First-principles data

| compound | symmetry | system | functional | molecular-field Néel point (fit to ordered spin states) [K] |
|---|---|---|---|---|
| Rb2NiPdF6 | I4/mmm, No. 139 | transition: Néel | r2SCAN+U fit to orders, mean field | 68 |